Calculated properties

## tetragonal La₅Al₃ in I4/mcm
DFT-r2SCAN results
shear modulus G: 17.6 GPa
Young modulus: 45.8 GPa
ν: 0.30
density: 5.29 g/cm^3
bulk modulus B: 38.3 GPa
universal anisotropy index A^U: 0.62

## hexagonal ScCuIn in P-62m
DFT-r2SCAN results
shear modulus G: 51.8 GPa
Young modulus: 131 GPa
ν: 0.27
density: 6.71 g/cm^3
bulk modulus B: 93.1 GPa
universal anisotropy index A^U: 1.8

## LaMgNiFeO6 in Pc
r2SCAN+U results
shear modulus G: 79.8 GPa
Young modulus: 207 GPa
ν: 0.30
density: 5.82 g/cm^3
bulk modulus B: 170 GPa
universal anisotropy index A^U: 0.03

## Sr2ScPd3Sn4 in P-4m2
DFT-r2SCAN results
shear modulus G: 21.5 GPa
Young modulus: 58.6 GPa
ν: 0.36
density: 6.92 g/cm^3
bulk modulus B: 70.7 GPa
universal anisotropy index A^U: 0.32

## TbZn3 in Pnma
DFT-r2SCAN results
shear modulus G: 43.2 GPa
Young modulus: 110 GPa
ν: 0.27
density: 8.17 g/cm^3
bulk modulus B: 80.7 GPa
universal anisotropy index A^U: 0.47

## rhombohedral Zr₂PdAl₃ in R-3m
DFT-r2SCAN results
shear modulus G: 82.8 GPa
Young modulus: 206 GPa
ν: 0.24
density: 5.89 g/cm^3
bulk modulus B: 132 GPa
universal anisotropy index A^U: 0.02

## hexagonal YPt₆Ga₄ in P-6m2
DFT-r2SCAN results
shear modulus G: 46.3 GPa
Young modulus: 128 GPa
ν: 0.38
density: 14.2 g/cm^3
bulk modulus B: 182 GPa
universal anisotropy index A^U: 0.09

## rhombohedral Sc₃MgCu₄ in R-3m
DFT-r2SCAN results
shear modulus G: 47.4 GPa
Young modulus: 121 GPa
ν: 0.28
density: 5.19 g/cm^3
bulk modulus B: 90.5 GPa
universal anisotropy index A^U: 0.25